Calculations on Al2TiO5 (C2/c) with r2SCAN meta-GGA yield a V/N of 9.4 Å³/atom. Calculations on rhombohedral In3CuGd12O24 (#148) with r2SCAN meta-GGA yield a V/N of 14.8 Å³/atom. With r2SCAN meta-GGA, we obtain for Zr16N17 (R-3m) a V/N of 12.5 Å³/atom. Calculations on tetragonal HgAg2SiTe4 (#82) with r²SCAN+rVV10 yield a V/N of 31.0 Å³/atom.